r2SCAN+rVV10 and r2SCAN run on YAlTe3 (No. 40) finished: position of the strongest Raman peak = 82 cm-1, integrated intensity of the strongest Raman line as a percentage of the total = 22, scattering efficiency per unit path length and solid angle of the strongest Raman peak = 1700 ×10⁻⁹ per cm per sr, total Raman scattering efficiency S = 7700 ×10⁻⁹ per cm per sr, average electronic dielectric constant = 6.66
r2SCAN meta-GGA run on SrYCuSe2S (No. 63) finished: position of the strongest Raman peak = 181 cm-1, integrated intensity of the strongest Raman line as a percentage of the total = 34, scattering efficiency per unit path length and solid angle of the strongest Raman peak = 450 ×10⁻⁹ per cm per sr, total Raman scattering efficiency S = 1300 ×10⁻⁹ per cm per sr, average electronic dielectric constant = 6.61
r2SCAN meta-GGA run on Sr3ScRhO6 (No. 167) finished: position of the strongest Raman peak = 549 cm-1, integrated intensity of the strongest Raman line as a percentage of the total = 21, scattering efficiency per unit path length and solid angle of the strongest Raman peak = 81 ×10⁻⁹ per cm per sr, total Raman scattering efficiency S = 380 ×10⁻⁹ per cm per sr, average electronic dielectric constant = 4.50
r2SCAN meta-GGA run on langasite-type La3Ga5ZrO14 finished: position of the strongest Raman peak = 411 cm-1, integrated intensity of the strongest Raman line as a percentage of the total = 13, scattering efficiency per unit path length and solid angle of the strongest Raman peak = 42 ×10⁻⁹ per cm per sr, total Raman scattering efficiency S = 330 ×10⁻⁹ per cm per sr, average electronic dielectric constant = 3.86
r2SCAN meta-GGA run on KZn4Sb3O12 (No. 146) finished: position of the strongest Raman peak = 716 cm-1, integrated intensity of the strongest Raman line as a percentage of the total = 40, scattering efficiency per unit path length and solid angle of the strongest Raman peak = 230 ×10⁻⁹ per cm per sr, total Raman scattering efficiency S = 580 ×10⁻⁹ per cm per sr, average electronic dielectric constant = 3.74
r2SCAN meta-GGA run on glaserite-type K3ErV2O8 (No. 164) finished: position of the strongest Raman peak = 911 cm-1, integrated intensity of the strongest Raman line as a percentage of the total = 28, scattering efficiency per unit path length and solid angle of the strongest Raman peak = 150 ×10⁻⁹ per cm per sr, total Raman scattering efficiency S = 520 ×10⁻⁹ per cm per sr, average electronic dielectric constant = 3.16
r2SCAN meta-GGA run on NaEr(PO4)F (No. 12) finished: position of the strongest Raman peak = 1005 cm-1, integrated intensity of the strongest Raman line as a percentage of the total = 30, scattering efficiency per unit path length and solid angle of the strongest Raman peak = 43 ×10⁻⁹ per cm per sr, total Raman scattering efficiency S = 140 ×10⁻⁹ per cm per sr, average electronic dielectric constant = 2.77
r2SCAN meta-GGA run on ZnBeSe2 (No. 115) finished: position of the strongest Raman peak = 104 cm-1, integrated intensity of the strongest Raman line as a percentage of the total = 54, scattering efficiency per unit path length and solid angle of the strongest Raman peak = 310 ×10⁻⁹ per cm per sr, total Raman scattering efficiency S = 580 ×10⁻⁹ per cm per sr, average electronic dielectric constant = 5.97
r2SCAN meta-GGA run on Si2ON2 (Cmc21) finished: position of the strongest Raman peak = 185 cm-1, integrated intensity of the strongest Raman line as a percentage of the total = 77, scattering efficiency per unit path length and solid angle of the strongest Raman peak = 67 ×10⁻⁹ per cm per sr, total Raman scattering efficiency S = 87 ×10⁻⁹ per cm per sr, average electronic dielectric constant = 3.19
r2SCAN meta-GGA run on Heusler ScNi2Sn (No. 225) finished: position of the strongest Raman peak = 94 cm-1
r2SCAN+rVV10 and r2SCAN run on TaOI2 (C2/m) finished: position of the strongest Raman peak = 181 cm-1, integrated intensity of the strongest Raman line as a percentage of the total = 30, scattering efficiency per unit path length and solid angle of the strongest Raman peak = 1700 ×10⁻⁹ per cm per sr, total Raman scattering efficiency S = 5800 ×10⁻⁹ per cm per sr, average electronic dielectric constant = 6.47
r2SCAN+rVV10 and r2SCAN run on RhSeF (No. 156) finished: position of the strongest Raman peak = 352 cm-1, integrated intensity of the strongest Raman line as a percentage of the total = 35, scattering efficiency per unit path length and solid angle of the strongest Raman peak = 2700 ×10⁻⁹ per cm per sr, total Raman scattering efficiency S = 7600 ×10⁻⁹ per cm per sr, average electronic dielectric constant = 9.36